Computed values

We ran r²SCAN+rVV10 on layered hexagonal Al0.75Sc0.25N alloyed with Zn and Si (2.08% and 2.08% of the cation sublattice, respectively), flat layers imposed (fully relaxed, single Al34Sc12SiZnN48 SQS) and found that its effective coordination number of Al is 4.6, its mean bond length of Al is 1.968 Å, its effective coordination number of Sc is 4.9, its mean bond length of Sc is 2.103 Å, its effective coordination number of Zn is 4.3 and its mean bond length of Zn is 2.052 Å.